transition-state theory on rev-vdW-DF2//r2SCAN+rVV10 (no better than guessing on published processes) gives the initial uptake of tricarbonyl(trimethylenemethane)ruthenium after the inhibitor thiophene (100 Pa; a layer with a one-molecule gap in each cell wherever it stays) on clean Ru(0001) vs. SiOCH modelled as methylated a-SiO₂ with 2.8 Si-CH₃/nm² and 1.4 OH/nm² (precursor pressure at the surface 10 Pa) (remark: this method missed its lab check on sticking probabilities; first steps on ideal surfaces, not a film's selectivity; one patch of a glass that a learned potential made; the limits are for a further step that takes 1 s or no time; the slab may have a lower form; this approach missed its lab check on selectivity; uptake on Ru(0001) is rough; uptake on SiOCH may be too low) a lower limit of log10 of the uptake rate on Ru(0001) over that on SiOCH (250 °C) of 7.6, a lower limit of log10 of the uptake rate on Ru(0001) over that on SiOCH (350 °C) of 6.4, a upper limit of log10 of the uptake rate on Ru(0001) over that on SiOCH (250 °C) of 10.0 and a upper limit of log10 of the uptake rate on Ru(0001) over that on SiOCH (350 °C) of 10.5.